crystal & symmetry & case & theory & remark & result \\
\hline
triclinic Re2SSe2Te & No. 2 & sheet, 2 layers & HSE06+D3 & - & mean distance to the nearest neighbour 2.429 Å; height between the outermost atoms 9.965 Å; mean spacing of the layers 6.561 Å \\
hexagonal CMo2Si & No. 187 & (11-20) facet, 5.9 Å film & r2SCAN & - & mean distance to the nearest neighbour 2.164 Å; distance between the film's outermost nuclei 4.393 Å; shortest distance between two atoms 1.966 Å \\
monoclinic PtSeTe & No. 11 & (001) facet, 13.6 Å film & PBEsol & - & mean distance to the nearest neighbour 2.564 Å; distance between the film's outermost nuclei 12.03 Å; shortest distance between two atoms 2.539 Å \\
tetragonal GaSb (gallium antimonide) & No. 136 & (001) facet, 6.5 Å film & r2SCAN & - & mean distance to the nearest neighbour 2.647 Å; distance between the film's outermost nuclei 4.811 Å; shortest distance between two atoms 2.641 Å \\
MnIr2Al4 & R-3m & (0001) surface, 6.7 Å film & r2SCAN & - & mean distance to the nearest neighbour 2.508 Å; distance between the film's outermost nuclei 5.099 Å; shortest distance between two atoms 2.477 Å \\
tetragonal AgPdSn4 & No. 123 & (101) facet, 15.1 Å film & r2SCAN & - & mean distance to the nearest neighbour 2.800 Å; distance between the film's outermost nuclei 13.35 Å; shortest distance between two atoms 2.717 Å \\
trigonal C4HfSi2Ta & No. 156 & (11-20) facet, 4.9 Å film & r2SCAN & - & mean distance to the nearest neighbour 1.920 Å; distance between the film's outermost nuclei 3.601 Å; shortest distance between two atoms 1.809 Å \\
TaPt2 & - & (001) film, about 10 Å thick, with Pd for the outermost Pt & PBEsol & - & mean distance to the nearest neighbour 2.659 Å; height between the outermost atoms 6.940 Å; distance from a replaced site to the nearest atom of the rest of the film 2.701 Å \\
tetragonal Au4HfMn & No. 123 & (101) facet, 9.6 Å film & PBEsol & - & mean distance to the nearest neighbour 2.750 Å; distance between the film's outermost nuclei 8.483 Å; shortest distance between two atoms 2.699 Å \\
Ta7Cr6 & - & (10-11) film, about 8 Å thick, with Fe for the outermost Cr & PBEsol & - & mean distance to the nearest neighbour 2.493 Å; height between the outermost atoms 7.478 Å; distance from a replaced site to the nearest atom of the rest of the film 2.474 Å \\
tetragonal AgGe2Hf & No. 129 & (100) facet, 3.8 Å film & r2SCAN & - & mean distance to the nearest neighbour 2.593 Å; distance between the film's outermost nuclei 2.781 Å; shortest distance between two atoms 2.537 Å \\
trigonal BGaN2 & No. 156 & (11-20) facet, 5.7 Å film & HSE06 & - & mean distance to the nearest neighbour 1.550 Å; distance between the film's outermost nuclei 4.750 Å; shortest distance between two atoms 1.443 Å \\
Ag3O4 & P21/c & (010) surface, 9.2 Å film & r2SCAN & - & mean distance to the nearest neighbour 2.011 Å; distance between the film's outermost nuclei 7.876 Å; shortest distance between two atoms 1.983 Å \\
trigonal PtSe6Sn2 & No. 162 & sheet, 2 layers & r2SCAN+rVV10 & - & mean distance to the nearest neighbour 2.556 Å; height between the outermost atoms 9.120 Å; mean spacing of the layers 6.139 Å \\
tetragonal Nb6RhW & No. 139 & (100) facet, 11.4 Å film & r2SCAN & - & mean distance to the nearest neighbour 2.734 Å; distance between the film's outermost nuclei 9.197 Å; shortest distance between two atoms 2.618 Å \\
tetragonal FeIrSi2Y & No. 119 & (100) facet, 6.0 Å film & r2SCAN & - & mean distance to the nearest neighbour 2.454 Å; distance between the film's outermost nuclei 4.440 Å; shortest distance between two atoms 2.295 Å \\
Ta5W4Zn & - & (101) film, about 13 Å thick ({510} on the underlying cubic axes), with Hf for the outermost Ta & PBEsol & - & mean distance to the nearest neighbour 2.712 Å; height between the outermost atoms 12.13 Å; distance from a replaced site to the nearest atom of the rest of the film 2.715 Å \\
monoclinic AuCl4K5 & No. 12 & (100) facet, 12.9 Å film & HSE06 & - & mean distance to the nearest neighbour 3.086 Å; distance between the film's outermost nuclei 12.41 Å; shortest distance between two atoms 2.936 Å \\
tetragonal B2Ta2W & No. 127 & (100) facet, 15.2 Å film & r2SCAN & - & mean distance to the nearest neighbour 2.191 Å; distance between the film's outermost nuclei 14.03 Å; shortest distance between two atoms 1.807 Å \\
tetragonal Ir2Si2Sr & No. 129 & (100) facet, 4.1 Å film & r2SCAN & - & mean distance to the nearest neighbour 2.486 Å; distance between the film's outermost nuclei 2.585 Å; shortest distance between two atoms 2.335 Å \\
NiAs-type IrSn & P63/mmc & (100) surface, 10.0 Å film & r2SCAN & - & mean distance to the nearest neighbour 2.640 Å; distance between the film's outermost nuclei 7.924 Å; shortest distance between two atoms 2.605 Å \\
FeHf2Mn3 & - & (10-10) film, about 12 Å thick (on the ordered crystal's own axes), with Cr for the outermost Mn & PBEsol & doubtful & mean distance to the nearest neighbour 2.455 Å; height between the outermost atoms 11.08 Å; distance from a replaced site to the nearest atom of the rest of the film 2.184 Å \\
Nb4W3 & - & (0001) film, about 13 Å thick ({111} on the underlying cubic axes), with Cr for the outermost W & PBEsol & - & mean distance to the nearest neighbour 2.620 Å; height between the outermost atoms 11.11 Å; distance from a replaced site to the nearest atom of the rest of the film 2.330 Å \\
Rh4Sr3Zn2 & - & (001) film, about 8 Å thick (on the ordered crystal's own axes), with Ir for the outermost Rh & PBEsol & - & mean distance to the nearest neighbour 2.670 Å; height between the outermost atoms 6.536 Å; distance from a replaced site to the nearest atom of the rest of the film 2.458 Å \\
rhombohedral F6PdRb & No. 166 & (11-20) facet, 11.6 Å film & r2SCAN & - & mean distance to the nearest neighbour 2.003 Å; distance between the film's outermost nuclei 10.28 Å; shortest distance between two atoms 1.869 Å \\
tetragonal BaO6Sc2Sr2 & No. 139 & (101) facet, 12.0 Å film & HSE06 & - & mean distance to the nearest neighbour 2.133 Å; distance between the film's outermost nuclei 11.50 Å; shortest distance between two atoms 1.917 Å \\
rhombohedral AlBaMgPd & No. 160 & (11-20) facet, 6.7 Å film & r2SCAN & - & mean distance to the nearest neighbour 2.778 Å; distance between the film's outermost nuclei 5.010 Å; shortest distance between two atoms 2.461 Å \\
MnCoPtAl & F-43m & (110) surface, 4.2 Å film & r2SCAN & - & mean distance to the nearest neighbour 2.538 Å; distance between the film's outermost nuclei 2.474 Å; shortest distance between two atoms 2.519 Å \\
orthorhombic GaTi2 & No. 63 & (001) facet, 11.3 Å film & r2SCAN & - & mean distance to the nearest neighbour 2.721 Å; distance between the film's outermost nuclei 9.334 Å; shortest distance between two atoms 2.680 Å \\
tetragonal Hf2MoPd & No. 123 & (110) facet, 4.7 Å film & r2SCAN & - & mean distance to the nearest neighbour 2.692 Å; distance between the film's outermost nuclei 2.265 Å; shortest distance between two atoms 2.685 Å \\
tetragonal Ge2MnSc2 & No. 127 & (100) facet, 9.8 Å film & r2SCAN & not the ground state & mean distance to the nearest neighbour 2.648 Å; distance between the film's outermost nuclei 8.815 Å; shortest distance between two atoms 2.555 Å \\
TiNb2Mo3 & Amm2 & (010) surface, 9.1 Å film & r2SCAN & - & mean distance to the nearest neighbour 2.696 Å; distance between the film's outermost nuclei 6.938 Å; shortest distance between two atoms 2.625 Å \\